{"compound": "(01-15) Ge2Te3 surface", "space_group": "R-3m", "method": "r2SCAN+rVV10", "surface energy per unit area [J/m2]": 0.28}
{"compound": "K2AgVSe4", "space_group": "Fddd", "method": "r2SCAN+rVV10", "D_calc [g cm⁻³]": 4.10, "energy above the convex hull of competing phases [meV/atom]": -21, "cohesive energy (E_coh) [eV per atom]": 3.58}
{"compound": "Y4GaN3", "space_group": "P63/mmc", "method": "r2SCAN meta-GGA", "elongation of the equilibrium morphology": 1.15, "flatness of the crystal's equilibrium form": 1, "mean specific surface energy of the Wulff polyhedron [J/m2]": 1.53, "ΔEf (5 nm particle) [eV per atom]": -1.373, "ECS sphericity": 0.96, "relative area of the {0001} form in the equilibrium morphology [%]": 3.7}
{"compound": "(11-1) BaW2O6 surface", "space_group": "C2/m", "method": "r2SCAN meta-GGA", "H adsorption energy at an anion site [eV]": 0.54}
{"compound": "CrB-type HfAl", "method": "r2SCAN meta-GGA", "atomic volume [A^3/atom]": 18.7}
{"compound": "Ba3Sn2S7", "space_group": "P21/c", "method": "r2SCAN+rVV10", "G [GPa]": 16, "E-modulus [GPa]": 41}
{"compound": "PbBi2Se4", "space_group": "R-3m", "method": "HSE06 hybrid DFT", "calculated minimum vertical gap between the valence and conduction bands [eV]": 0.71, "calculated band gap with SOC [eV]": 0.00, "lab value": "band gap 0.32 eV"}
{"compound": "Al11O15N", "space_group": "P1", "method": "r2SCAN meta-GGA", "magnetic moment [μ_B/atom]": 0.00}
{"compound": "AgIn3Sb2Te2", "space_group": "P-4m2", "method": "HSE06 with spin-orbit coupling", "HSE06+SOC band gap [eV]": 0.38, "E_inv (HSE06, negative for inverted bands) [eV]": 0.44}
{"compound": "LiInTeS", "space_group": "I212121", "method": "HSE06 hybrid DFT", "calculated minimum vertical gap between the valence and conduction bands [eV]": 2.48}
{"compound": "tausonite (SrTiO3)", "system": "(110) face", "method": "band alignment (HSE06, as a correction to r2SCAN+rVV10)", "HER driving force of conduction-band electrons at pH 7 from HSE06 [eV]": 0.25, "HSE06 driving force for water oxidation at pH 7 [eV]": 1.87, "min(HER margin, OER margin) at pH = 7 (HSE06, most stable surface) [eV]": 0.25}
{"compound": "As2Se2S", "space_group": "C2/m", "method": "r2SCAN+rVV10", "G [GPa]": 20, "E-modulus [GPa]": 47}
{"compound": "Ho2Ni3Ga5", "space_group": "Cmc21", "method": "r2SCAN meta-GGA", "E_form [eV per atom]": -0.60}
{"compound": "SrSi2O5", "space_group": "Cmce", "method": "r2SCAN meta-GGA", "E_form [eV per atom]": -3.06}
{"compound": "SrCu5P3", "space_group": "Cmcm", "method": "r2SCAN meta-GGA", "D_calc [g cm⁻³]": 6.11, "energy above the convex hull of competing phases [meV/atom]": -5, "cohesive energy (E_coh) [eV per atom]": 3.92, "density of states at the Fermi level [per eV per atom]": 0.35}
{"compound": "(001) HfGeO4 surface", "space_group": "I41/a", "method": "band alignment (HSE06, as a correction to r2SCAN+rVV10)", "lowest energy barrier for charge injection from rutile-phase TiO2 with the HSE06 hybrid functional [eV]": 0.53, "hole barrier height from rutile TiO2 (HSE06) [eV]": 0.53, "CBO with respect to rutile TiO2 (HSE06, lowest-energy surface) [eV]": 2.33}
{"compound": "Co3O4", "space_group": "Fd-3m", "system": "interstitial O", "method": "r2SCAN+U", "O binding energy (one added atom) [eV]": -2.04, "change in cell volume induced by one extra oxygen atom [Å3]": 8.7, "change in total magnetic moment of the cell on adding one O atom [μB]": 0.00, "magnitude of the relaxation volume of a single O interstitial [Å3]": 8.7}
{"compound": "AuGeAs", "space_group": "C2", "method": "G₀W₀@r2SCAN (with r2SCAN's spin-orbit coupling added)", "calculated spin-orbit-corrected G0W0 minimum direct gap [eV]": 0.77, "calculated difference between the direct and fundamental band gaps (G0W0+SOC) [eV]": 0.28}
{"compound": "PSe", "space_group": "P21/c", "method": "r2SCAN+rVV10", "G [GPa]": 8, "E-modulus [GPa]": 19}
{"compound": "Ce2MgSi2", "space_group": "P4/mbm", "method": "r2SCAN meta-GGA", "remark": "the magnetic order is undecided", "magnetic moment [μ_B/atom]": 0.40}
{"compound": "EuHfN2", "space_group": "R-3m", "method": "r2SCAN meta-GGA", "G [GPa]": 133, "E-modulus [GPa]": 320}
{"compound": "TbMg4O(BO3)3", "space_group": "Cm", "method": "r2SCAN, of the electrons alone, at long wavelengths", "optical anisotropy Δn": 0.031, "index of refraction (n)": 1.718}
{"compound": "Zr2TiRh3", "space_group": "Immm", "method": "r2SCAN meta-GGA", "formation energy of the most stable exchange antisite pair [eV]": 0.48}
{"compound": "Ca2Pd3Au4", "space_group": "Fmmm", "system": "(100) surface", "method": "r2SCAN meta-GGA", "surface energy per unit area [J/m2]": 1.05}
{"compound": "Ta4CoC2", "space_group": "Cmcm", "method": "r2SCAN meta-GGA", "bulk modulus B0 [GPa]": 268}
{"compound": "(110) inverse spinel NiFe2O4 surface", "space_group": "Imma", "method": "r2SCAN meta-GGA", "E_ads of CH3 (r2SCAN) [eV]": 0.22}
{"compound": "Cu18Sc17VO36", "space_group": "P-3m1", "method": "r2SCANh", "remark": "the magnetic order is undecided", "magnetic moment [μ_B/atom]": 0.03}
{"compound": "(111) NpNi4Pt surface", "space_group": "F-43m", "method": "r2SCAN meta-GGA", "remark": "on the Np side of (111), with the saddle 0.62 eV below the gas", "DFT-r2SCAN reaction barrier for H2O dissociation starting from the free molecule and clean surface [eV]": 0.00}
{"compound": "Cu6SnGe", "space_group": "Pmm2", "method": "r2SCAN meta-GGA", "bulk modulus B0 [GPa]": 133}
{"compound": "HfSnO4", "space_group": "Cmmm", "system": "start: r²SCAN", "method": "GW (G₀W₀@r2SCAN)", "calculated energy gap [eV]": 4.65}
{"compound": "(20-21) Zr3Cu4Ge2 surface", "space_group": "P-62m", "method": "r2SCAN meta-GGA", "surface energy per unit area [J/m2]": 1.88}
{"compound": "(110) thortveitite-type Cd2As2O7 surface", "space_group": "C2/m", "method": "the study of adsorption in HSE06+D4 (starting from r2SCAN's structures)", "E_ads(H) from HSE06+D4 [eV]": 0.627}